Computed values

- K3Ca2Cu2 in P-6m2: r2SCAN meta-GGA volume per atom 43.6 Å^3/atom
- PbGeS3 in P21/c: r2SCAN meta-GGA volume per atom 30.0 Å^3/atom